Calculated properties

Q: What does SevenNet-0 (machine-learned potential) give for In6N4PAs (P3m1)?
A: The polycrystalline shear modulus in the Voigt-Reuss-Hill approximation is 9.30 GPa, the modulus of elasticity (Hill average) is 26.83 GPa, the stiffness matrix element C11 is 112.3 GPa, the stiffness matrix element C12 is 66.87 GPa, the stiffness matrix element C13 is 59.10 GPa and the stiffness matrix element C33 is 113.9 GPa.

Q: What does SevenNet-0 (machine-learned potential) give for AlCo<sub>7</sub>FeTa<sub>3</sub> (P3m1, #156) (remark: without LO-TO splitting)?
A: The highest Γ-point phonon frequency is 313 cm-1.

Q: What does PBEsol+DMFT give for Cr<sub>5</sub>Ir (P4/mmm, #123) (-3% equibiaxial strain in (100))?
A: The largest local d moment surviving at long times in the paramagnet is 0.895 μ_B, the largest unscreened (instantaneous) d-shell local moment is 2.232 μ_B and the quasiparticle mass enhancement factor m*/m<sub>b</sub> is 1.575.

Task: estimate the MACE-MPA-0 (machine-learned potential) result for ordered BaIn<sub>2.5</sub>Al<sub>1.5</sub> (P-4m2, #115) (under biaxial strain of +1.5% in the (001) plane, other dimensions fixed).
Answer: E<sub>strain</sub> 3.057 meV/atom and half-trace of the in-plane stress tensor (compression negative) 1.116 GPa

Task: estimate the HSE06 result for CuMgRbTe<sub>2</sub> (I-4m2, #119).
Answer: lattice constant a 4.436 angstrom, length of lattice vector c 15.49 angstrom, calculated density 4.668 g/cm3, average nearest-neighbor distance ⟨d<sub>NN</sub>⟩ 2.978 angstrom, d<sub>min</sub>(Mg–first shell) 2.761 angstrom and largest Mg–ligand distance in the first coordination shell 3.137 angstrom

Task: estimate the AM05 result for Mg4ZnSeTe4 (I-4m2) (on the lattice of Cd4ZnSeTe4).
Answer: computed minimum direct energy gap 1.990 eV

Q: What does HSEsol give for ThCr2Si2-type As<sub>2</sub>BaPd<sub>2</sub> (at 3 GPa)?
A: The electronic DOS in a window of about ±0.2 eV centered on the Fermi energy is 0.348 states/eV per atom.

Task: estimate the HSE06 result for Au5Cu (P-62m).
Answer: electronic DOS in a window of about ±0.2 eV centered on the Fermi energy 0.232 states/eV per atom

Task: estimate the PBEsol result for BaO<sub>6</sub>RhS (P312, #149) ([0001]–[11-20] shear strain: +0.75%).
Answer: electronic DOS in a window of about ±0.2 eV centered on the Fermi energy 0.542 states/eV per atom, spin polarization ratio near the Fermi energy -53.87 %, maximum site-projected spin moment 0.496 μ_B, E<sub>strain</sub> 0.085 meV/atom and shear stress 0.263 GPa

Task: estimate the r2SCAN+rVV10 result for BIn<sub>2</sub>N<sub>2</sub>Sb (P3m1, #156).
Answer: atomic volume 17.1 Å³ per atom

Task: estimate the MACE-MPA-0 (machine-learned potential) result for Ir<sub>2</sub>NbRh (Cmcm, #63).
Answer: heat of formation -0.55 eV/atom

Task: estimate the rev-vdW-DF2 result for Ag<sub>2</sub>AlNb<sub>3</sub>Ru<sub>6</sub> (Immm, #71) (remark: doubtful: it includes the strain energy of another functional's geometry).
Answer: heat of formation -0.08 eV/atom

Task: estimate the SevenNet-l3i5 (machine-learned potential) result for ordered YSc<sub>3</sub>Sb<sub>0.5</sub>As<sub>3.5</sub> (Imm2, #44).
Answer: atomic volume 22.4 Å³ per atom

Task: estimate the LDA result for CrF<sub>6</sub> (R-3, #148) (+0.75% equibiaxial strain in (11-20)).
Answer: computed minimum direct energy gap 1.962 eV

Q: What does HSE12 give for C<sub>26</sub>H<sub>12</sub>S<sub>8</sub> (P-1, #2)?
A: The computed band gap is 2.33 eV.

Q: What does LDA give for Sn2SiGe3Se12 (P1)?
A: The computed band gap is 1.09 eV.

Q: What does PBEsol give for HNa (P6<sub>3</sub>mc, #186) (keeping the AgH lattice)?
A: The computed band gap is 3.82 eV.

Task: estimate the r2SCAN result for WRu (Imma).
Answer: calculated density 15.63 g/cm3, average nearest-neighbor distance ⟨d<sub>NN</sub>⟩ 2.623 angstrom, lattice constant a 3.053 angstrom, lattice constant b 4.422 angstrom, length of lattice vector c 8.968 angstrom and average distance from the W site to its 8 nearest neighbors 2.659 angstrom

Task: estimate the HSE06 result for LaPb (Pm-3m).
Answer: electronic DOS in a window of about ±0.2 eV centered on the Fermi energy 1.125 states/eV per atom and mean Fermi velocity ⟨v<sub>F</sub>⟩ 4.948 10⁵ m/s

Q: What does HSE06 give for Br<sub>5</sub>ClRb<sub>2</sub>Ti (I4mm, #107) (remark: doubtful)?
A: The average electron effective mass is 2.10 m_0.

Q: What does r2SCAN give for GeNi<sub>3</sub>Pd<sub>2</sub>Si<sub>3</sub> (Amm2, #38) ([010]–[100] shear strain: +3.6%)?
A: The electronic DOS in a window of about ±0.2 eV centered on the Fermi energy is 0.328 states/eV per atom, the E<sub>strain</sub> is 3.109 meV/atom and the shear stress is 2.051 GPa.

Task: estimate the PBEsol result for Sc2CuS (Cmcm).
Answer: electronic DOS in a window of about ±0.2 eV centered on the Fermi energy 0.535 states/eV per atom

Q: What does HSE06 give for AgAl<sub>5</sub>PtRh (P3m1, #156)?
A: The electronic DOS in a window of about ±0.2 eV centered on the Fermi energy is 0.152 states/eV per atom.

In the lab, O5V2 (Pmmn) shows a band gap of 2.3 eV.
Q: What does LDA+U give for α-O<sub>5</sub>V<sub>2</sub>?
A: The computed band gap is 2.45 eV.